Computed values

Within DFT (r2SCAN), an O atom (neighbours Ga at 1.97 Å (which has 5 O), Zn at 2.01 Å (4 O), In at 2.19 Å (4 O), In at 2.27 Å (4 O); 2.77 Å from the defect) at an O vacancy with one H 3.5 Å away (charge 0; as H on metal; the missing O was bonded to 3 In; the metals nearest to the vacant site are In at 2.0 Å, In at 2.3 Å, In at 2.5 Å, In at 2.8 Å and Zn at 3.4 Å) in non-crystalline In–Ga–Zn oxide with [In]:[Ga]:[Zn] = 5:1:6 (remark: a learned potential made the glass; it may ionize in a larger cell; this form is never the stable one in HSE06) is found to have a net s spin on the atom (in its PAW sphere) of 0.006 electrons and a net p spin on the atom (in its PAW sphere) of 0.057 electrons. An O atom (neighbours Ga at 1.83 Å (which has 4 O), Zn at 1.92 Å (4 O), In at 2.09 Å (6 O)) in amorphous In-Ga-Zn oxide (In:Ga:Zn = 2:3:1) (defect-free, quenched sample 7) was studied in LAK ΔSCF on r2SCAN geometries (remark: not checked against measurements; a learned potential made the glass), where its core-level O 1s binding-energy shift (relative to its element's mean in the defect-free film) equals -0.09 eV. An O atom (neighbours In at 2.08 Å (which has 6 O), In at 2.11 Å (6 O), In at 2.26 Å (7 O)) in amorphous indium gallium oxide with an atomic In:Ga ratio of 2:1 (melt-quench model no. 2, without defects, 1 eV smearing, energy calibration from the experimental ZnO peak position) was studied in r2SCAN with a full core hole (remark: not checked against measurements; a learned potential made the glass), where its peak cross-section of the O K-edge absorption (1st of 4 peaks) equals 1.24 Mb, its peak cross-section of the O K-edge absorption (2nd of 4 peaks) equals 0.59 Mb, its peak cross-section of the O K-edge absorption (3rd of 4 peaks) equals 0.67 Mb and its peak cross-section of the O K-edge absorption (4th of 4 peaks) equals 0.48 Mb. Within r2SCAN+rVV10//rev-vdW-DF2, the reaction Rh(cod)(Cp)* + O* → Rh(cyclo[CCH2CH2CHCHCH2CH2CH])(Cp)* + OH* on Rh(211) precovered with 7.9 O per nm² (1.78 nm² cell, cod: 1,5-cyclooctadiene) (remark: the same calculation in rev-vdW-DF2 missed its lab check on clean surfaces' barriers; the surface itself rearranges; the layer rearranges into a higher form than its reference, and a lower one may exist; an adsorbate's ring lies on the surface, and has nearly left its metal; the barrier may be too high, as the path starts above the reactants' lowest state; the slab's lower magnetic state isn't used) is found to have an activation barrier from the separately adsorbed reactants of 1.65 eV. Within PBEsol on rescaled r2SCAN geometries, a freestanding nanowire (growth direction [110], diameter 0.46 nm) of Pt₂Si in I4/mmm, No. 139 (Pt₄Si₂ per period, 6 atoms in total) (remark: this method missed its lab check on elements' work functions; partly reconstructed from the ideal cut) is found to have a work function of 4.85 eV. Within PBEsol on HSE06 geometries, germanium incorporated on the aluminum sublattice adjacent to zinc incorporated on the aluminum sublattice in alpha-Al₂O₃ in R3̄c, No. 167 (charge +1, spin 1/2, about C1 symmetry, nucleus: O with 3 Al at 1.86 to 1.95 Å and 1 Zn at 1.92 Å, 3.93 Å from the atom with the most spin) is found to have an isotropic ¹⁷O hyperfine coupling a of -14.3 MHz, an axial ¹⁷O hyperfine coupling b (A∥ = a + 2b) of -23.9 MHz, a quadrupole coupling eQVzz/h of ¹⁷O of -3.70 MHz and a net spin on the atom (in its Voronoi cell) of 0.146 electrons. Within ωB97M-V//ωB97X-D3(BJ), the gas-phase dissociation CoH(iPr-amd)⁻ → Co(iPr-amd) + H⁻ (iPr-amd: N,N'-diisopropylacetamidinato) (remark: not checked against measurements) is found to have a dissociation energy at 0 K of 2.98 eV. the gas-phase dissociative ionization e⁻ + SeCl(OtBu) → Se(OtBu) + Cl⁺ + 2 e⁻ was studied in B2GP-PLYP-D3(BJ)//ωB97X-D3(BJ) (remark: not checked against measurements), where its thermochemical threshold energy at 0 K equals 15.44 eV. Dissolved Ca in MoC in P-6m2 (rich limits set by the pure elements or spontaneous vacancies, ignoring other compounds) was studied in optB86b-vdW on r2SCAN geometries (remark: the same calculation in r2SCAN missed its lab check; this route is in doubt), where its equilibrium activation energy of diffusion by Mo vacancies, from its most stable site (Mo-rich) equals 8.47 eV and its equilibrium activation energy of diffusion by Mo vacancies, from its most stable site (C-rich) equals 8.02 eV. Within ωB97M-V/SMD//B3LYP-D4, Si–H bond cleavage in SiF₃-H by NH₂O⁻ in aqueous solution (3 additional explicit water molecules, 1 M etchant, associative mechanism) (remark: this method missed its lab check; the change with temperature is unreliable) is found to have a Gibbs energy barrier at 80 °C (largest rise from the reactants or any minimum reached first, even off the path) of 51.1 kJ/mol and a log10 of the Eyring rate per bond in s⁻¹ (80 °C, 1 mol/L of etchant) of 5.3. Within r2SCAN+rVV10, an N dangling bond (backed by two Si) near the interface of Si₃N₄ on the polar faces of Al₀.₂₅Ga₀.₇₅N (5.5 Å into the amorphous Si3N4 from interface 1, the metal face, (0001), of Al0.25Ga0.75N against Si3N4, total charge 0, reaction: N• + H2 → N-H + H) (remark: one path at one site in one model; not checked against measurements) is found to have a reaction energy from separated reactants to separated products of -0.01 eV. Within TASK on r2SCAN geometries, InAlP₂, P-4m2 phase, with 6.25% of P replaced by Ge (1.4 × 10^21 cm^-3) (ordered alloy supercell, periodic charge-neutral doping, pristine r2SCAN lattice constants, SOC not included) (remark: not checked against measurements; its carriers are neither clearly free nor bound; the valence band edge is ill-defined) is found to have a mean energy of the minority-spin Ge p level in the valence band (above the valence band edge) of -0.050 eV, a bottom of the minority-spin Ge p level in the valence band (above the valence band edge) of -0.61 eV, a top of the minority-spin Ge p level in the valence band (above the valence band edge) of 0.48 eV, a filling of the minority-spin Ge p level in the valence band of 63 % and a share on Ge of the minority-spin Ge p level in the valence band of 28 %. a single Cr adatom on Au(100) was studied in transition-state theory on r2SCAN+rVV10 (remark: this method missed its lab check on barriers; the prefactor is assumed, and may be tenfold off), where its rate per path of exchange with a surface atom (25 °C) equals 2e+07 s⁻¹, its rate per path of exchange with a surface atom (100 °C) equals 2.3e+08 s⁻¹, its rate per path of exchange with a surface atom (250 °C) equals 3.8e+09 s⁻¹ and its rate per path of exchange with a surface atom (400 °C) equals 1.8e+10 s⁻¹. An O atom (bonded to 4 Zr at 2.07 to 2.78 Å; 3.1 Å from the defect's centre; 5.9 Å into the amorphous ZrO2 from the other interface) at an O vacancy (charge +2; 5.7 Å into the amorphous ZrO2 from the interface) in a stack of amorphous Al₂O₃ with an amorphous ZrO₂ overlayer was studied in HSE06 ΔSCF (remark: atoms' shifts narrowly missed their lab check; one small model of the interface; includes a wider rearrangement of the stack), where its core-level O 1s binding-energy shift (relative to the mean line inside the amorphous ZrO2 without the defect) equals 0.66 eV. Within LAK on r2SCAN geometries, a Ga atom (bonded to 4 O; 2.55 Å from the defect) at interstitial H (charge -1; as H on metal; nearest metals Zn at 1.6 Å, Zn at 1.8 Å, Ga at 2.5 Å, Zn at 3.1 Å and In at 3.2 Å) in non-crystalline In–Ga–Zn oxide with [In]:[Ga]:[Zn] = 1:3:6 (remark: such values missed their lab check; a learned potential made the glass; usually not the lowest form at this charge) is found to have a quadrupole coupling C_Q of ⁷¹Ga of -19.8 MHz. A Zn atom (neighbours O at 1.87, 1.96 and 1.96 Å; nearest metal Zn at 2.91 Å; 2.21 Å from the defect) at an O vacancy holding one H (charge 0; as H on metal; the missing O was bonded to 2 Ga and 2 Zn; nearest metals Ga at 1.7 Å, Ga at 1.9 Å, Zn at 2.2 Å, Zn at 2.4 Å and Zn at 3.5 Å) in amorphous gallium zinc oxide with an atomic Ga:Zn ratio of 1:1 was studied in DFT (r2SCAN) (remark: a learned potential made the glass; this form is never the stable one in HSE06), where its net s spin on the atom (in its PAW sphere) equals 0.013 electrons, its net p spin on the atom (in its PAW sphere) equals 0.023 electrons and its net d spin on the atom (in its PAW sphere) equals 0.020 electrons. A surface Hf atom (bonded to 6 O, and to Br of the adsorbate; 3.1 Å below the adsorbate-free surface's top heavy atom) beside reacted SiBr4 (split into Br3Si (on O) and Br (on Hf)) on amorphous HfO2 with 6.7 OH per nm² (coverage 0.84 per nm²) was studied in HSE06 ΔSCF on r2SCAN+rVV10 geometries (remark: its lab check passed, but had no case like this; one small patch, and a learned potential made the glass; its calibration, in a metal, may not carry over; other products may be lower; less sure for a transition metal in a compound), where its core-level Hf 4f7/2 binding energy (from the vacuum level of the adsorbate-free surface, calibrated to one measured line) equals 21.08 eV. Within r2SCAN on HSE06 geometries, hafnium incorporated on the aluminum sublattice adjacent to hafnium incorporated on the aluminum sublattice in wurtzite AlN in P6₃mc, No. 186 (charge 0, spin 1, about Cs symmetry, nucleus: Hf with 5 N at 2.05 to 2.90 Å, part of the defect and with the most spin, mean of 2 alike) (remark: hardly checked against measurements for such a metal; the ground state is unsure; the orbital term is left out, and may be large; the isotropic part lacks core polarization) is found to have an isotropic ¹⁷⁷Hf hyperfine coupling a of 60.3 MHz and an axial ¹⁷⁷Hf hyperfine coupling b (A∥ = a + 2b) of 14.0 MHz. A C atom (bonded to 3 H and Ga; one of 3 alike) of intact adsorbed GaMe3 on a-Si₃N₄ carrying 4.3 F and 4.3 NH per square nanometre (surface concentration Γ = 0.86 nm⁻²) was studied in PBEsol ΔSCF on r2SCAN+rVV10 geometries (remark: its lab check passed, but had no case like this; one small patch, and a learned potential made the glass; the surface is metastable, as it has a lower form), where its core-level C 1s binding energy (from the vacuum level of the adsorbate-free surface, calibrated to one measured line) equals 288.00 eV. Within DFT (r2SCAN), Al₃Sc (L12, Cu3Au structure type), Σ5 (310)[001] symmetric tilt GB, Co on Sc site (energetically preferred site, 1.06 nm² of boundary area per solute atom) is found to have a shortest Co-Al distance from the solute of 2.30 Å, a shortest Co-Sc distance from the solute of 2.59 Å, a Bader charge of the Co solute of -4.58 e, a Hirshfeld magnetic moment of the Co solute of 0.00 μB and a Voronoi volume of the Co solute of 12.0 Å³. Within HSE06 on r2SCAN geometries, cubic SrTiO₃ (Pm-3m) with Ge at 6.25% of the Ti positions and a dopant density of 1.0 × 10²¹ /cm³ (periodic neutral impurities, r2SCAN lattice of the undoped host, spin-orbit coupling neglected) (remark: this method missed its lab check) is found to have a calculated change in the band gap on doping (between the host-like band edges) of 0.039 eV. Within LAK on r2SCAN geometries, an O atom (neighbours Ga at 1.85 Å (which has 5 O), Ga at 1.85 Å (5 O), In at 2.07 Å (5 O); 3.45 Å from the defect) at interstitial H (charge -1; as H on metal; nearest metals In at 1.8 Å, Ga at 2.2 Å, Ga at 2.5 Å, Ga at 2.7 Å and In at 2.8 Å) in non-crystalline In–Ga–Zn oxide with [In]:[Ga]:[Zn] = 1:4:1 (remark: such values missed their lab check; a learned potential made the glass; usually not the lowest form at this charge; includes a lasting rearrangement of the glass) is found to have a quadrupole coupling C_Q of ¹⁷O of 4.35 MHz and a field-gradient asymmetry η of 0.63. the reaction Ir(MeCp)(chd)* → Ir(cyclo[CH2CHCHCHCHCH])(MeCp)* + H* on Ir(211) precovered with 7.7 NH per nm² (1.82 nm² cell, chd: 1,3-cyclohexadiene) was studied in harmonic transition-state theory on r2SCAN+rVV10//rev-vdW-DF2 (remark: the same calculation in rev-vdW-DF2 missed its lab check on clean surfaces' barriers; the barrier may be far too high, as the path may not begin at the reactant's lowest pose; the barrier may be too low, as DFT didn't follow the whole path; DFT didn't follow the whole path; may be too fast, as any rise to the separated fragments isn't counted), where its log10 of the reaction probability per collision from the gas (300 °C, if the layer doesn't block it) equals -0.5. Lithium incorporated on the gallium sublattice in monoclinic Ga₂O₃ (charge -1, spin 1/2, on the Ga site with 4 O at a mean 1.84 Å, about Cs symmetry, nucleus: Ga with 6 O at 1.93 to 2.12 Å, 4.7 Å from the atom with the most spin, mean of 2 alike) was studied in DD-PBE0 on HSE06 geometries (remark: the isotropic part lacks core polarization), where its isotropic ⁶⁹Ga hyperfine coupling a equals -2.87 MHz and its axial ⁶⁹Ga hyperfine coupling b (A∥ = a + 2b) equals 0.32 MHz. Boron incorporated on the gallium sublattice adjacent to fluorine incorporated on the nitrogen sublattice in wurtzite GaN in P6₃mc, No. 186 (charge +1, spin 1/2, about C1 symmetry, nucleus: N with 4 Ga at 1.93 to 1.95 Å, 1.95 Å from the atom with the most spin) was studied in hybrid DFT (HSE06) (remark: this charge is never the stable one), where its principal ¹⁴N hyperfine value (smallest in size) equals 31.8 MHz, its principal ¹⁴N hyperfine value (middle in size) equals 31.9 MHz, its principal ¹⁴N hyperfine value (largest in size) equals 41.2 MHz and its core-polarization part of the isotropic ¹⁴N hyperfine coupling equals -2.49 MHz. Within TASK, a Si dangling bond (backed by three C) with N in place of the Si near the interface of SiO2 on the polar faces of 4H-SiC (model 3) (0.7 Å from the SiO₂/4H-SiC(0001) Si-face interface (interface 1), on the 4H-SiC side) (remark: one site in one model; shallow levels aren't counted) is found to have a stable charge with the Fermi level at the VBM of 4H-SiC of 1 e and a stable charge with the Fermi level at the CBM of 4H-SiC of -1 e. Within hybrid DFT (HSE06), substitutional C on an O site with added H near the amorphous Al₂O₃/amorphous InGaZn₄O₇ interface (at a depth of 6.6 Å in amorphous InGaZn₄O₇ from interface 1) (remark: one site in one model; this method missed its lab check) is found to have an isotropic In-115 hyperfine coupling of the atom with the most spin (charge state +4) of 3307.1 MHz. Within r2SCAN+rVV10 with HSE06 band edges, aluminum incorporated on the bismuth sublattice in BiSbTe₃ in P2/m, No. 10 (alloy with an ordered atomic arrangement) (remark: a further charge may be stable; this method missed its lab check) is found to have an only stable charge of 0.00 e. Within RPBE on r2SCAN geometries, dissolved Nb in CoSi2 in Fm-3m (rich limits set by the pure elements or spontaneous vacancies, ignoring other compounds) (remark: not checked against measurements) is found to have an equilibrium activation energy of diffusion as an interstitial, from its most stable site (Co-rich) of 2.83 eV and an equilibrium activation energy of diffusion as an interstitial, from its most stable site (Si-rich) of 2.52 eV. Within HSE06 on r2SCAN geometries, an O atom (bonded to 3 In; to 3 In and 1 Zn without the defect; 2.98 Å from the defect) at an O vacancy (charge +2; the missing O was bonded to 2 In and 1 Zn; nearest metals Zn at 1.9 Å, In at 2.2 Å, In at 2.3 Å, In at 3.2 Å and In at 3.5 Å) in non-crystalline In–Ga–Zn oxide with [In]:[Ga]:[Zn] = 10:1:1 (remark: such values missed their lab check; a learned potential made the glass) is found to have a quadrupole coupling C_Q of ¹⁷O of 4.21 MHz. one Sr atom on free-standing monolayer 1T-PtSe2 with one Se vacancy in the upper face was studied in RPBE on r2SCAN+rVV10 geometries (remark: the same calculation in r2SCAN+rVV10 missed its lab check), where its binding energy (at its deepest site, against the free atom, positive if bound) equals 3.18 eV, its energy relative to the free atom (at the transition state for passing through) equals -0.92 eV, its energy relative to an adatom on the pristine sheet (at its deepest site) equals -1.47 eV and its energy relative to an adatom on the pristine sheet (at the transition state for passing through) equals 0.79 eV. the reaction MoH2Cp2(g) + 2 SiHCl3(g) + 3 H2(g) → MoSi2(s) + CpH(g) + 3/2 C2H4(g) + C2H2(g) + 6 HCl(g) was studied in rev-vdW-DF2 (remark: this method missed its lab check, putting depositions too far uphill), where its electronic reaction energy equals 5.27 eV, its reaction free energy with each gas at 1 bar (200 °C) equals 2.64 eV, its reaction free energy with each gas at 1 bar (300 °C) equals 2.07 eV and its reaction free energy with each gas at 1 bar (400 °C) equals 1.51 eV.